Calculated properties

(010)-oriented NbPtSi surface in No. 62, 7.6 Å thick film by HSE06 (remark: doubtful: it includes the strain energy of another functional's geometry) => surface energy per unit area 2.56 J m⁻²
Cd8Te3Se4S in No. 156 by PET-OMAD-S+D3(BJ) (machine-learned potential) => formation energy per atom -0.41 eV per atom
(11-20)-oriented LaPt4CuGa2 surface in No. 166, 10.6 Å thick film by PET-OMat-S (machine-learned potential) => surface energy per unit area 1.14 J m⁻²
FrAgSnCl2F4 in C2 by PET-MAD-S 1.6+D3(BJ) (machine-learned potential) => S-wave velocity of the polycrystalline material 1.040 km/s, Debye temperature from elastic constants 120.2 K
CaSn2O4 in Imma, Na substituting for Ca, 25% Na by r2SCAN => cell length a 6.264 Å, b-axis length 7.417 Å, c 9.066 Å, ⟨d⟩ from the doped site to its 6 NNs 2.488 Å, relative change in mean atomic volume -2.292 %
NbMoSe4 in No. 160, neutral Nb self-interstitial, 24-site supercell, all Δμ = 0 relative to the elemental phases by PET-OMat-S (machine-learned potential) (remark: doubtful: it includes the strain energy of another functional's geometry) => formation enthalpy 0.75 eV
TiVO3 in No. 161 by RPA@r²SCAN (remark: not the ground state) => formation energy per atom -2.78 eV per atom
SrZrGeO5 in No. 15, neutral Sr monovacancy, 32-site supercell, all Δμ = 0 relative to the elemental phases by PBEsol => formation enthalpy 10.01 eV